{"compound": "otherwise H-covered Si(110)", "system": "reaction Si3H8(g) → SiH(SiH3)2* + H* (dissociative adsorption) at two top atoms that face each other across a trough (bare Si and bare Si), 1.25 nm² cell", "method": "r2SCAN+rVV10", "zero-point correction to the adsorption energy before reaction [eV]": -0.02, "zero-point correction to the reaction energy (from the separated reactants to the product) [eV]": 0.02}
{"compound": "α-molybdenum(VI) oxide", "system": "point defect Br_O, on the 4c site with 1 Mo neighbours at a mean 1.67 Å", "method": "r2SCAN+rVV10", "distance from the Br atom to its nearest neighbour, Mo (charge +1) [Å]": 2.30, "displacement of the Br atom from the lattice site (charge +1) [Å]": 0.25, "distance from the Br atom to its nearest neighbour, Mo (charge 0) [Å]": 2.32, "displacement of the Br atom from the lattice site (charge 0) [Å]": 0.22}
{"compound": "low-density a-InGaZnO4 model with ρ = 4.75 g·cm⁻³", "system": "Zn atom (bonded to 4 O; 2.47 Å from the defect) at an O vacancy (charge +2; the missing O was bonded to 1 In and 3 Zn; nearest metals Zn at 2.0 Å, Zn at 2.5 Å, In at 2.5 Å, Zn at 2.9 Å and Zn at 3.2 Å)", "method": "r²SCAN", "remark": "such values missed their lab check; a learned potential made the glass", "quadrupole coupling C_Q of ⁶⁷Zn [MHz]": -40.5, "field-gradient asymmetry η": 0.88}
{"compound": "Sb_Se point defect in a free-standing Cairo-pentagonal PdSe2 monolayer", "method": "r2SCAN+rVV10", "remark": "a lower bound, as the guest's own compounds aren't counted; not checked against measurements", "formation energy when neutral (Se-rich, with Sb from solid Sb) [eV]": 0.85, "formation energy when neutral (Pd-rich, with Sb from solid Sb) [eV]": 0.59}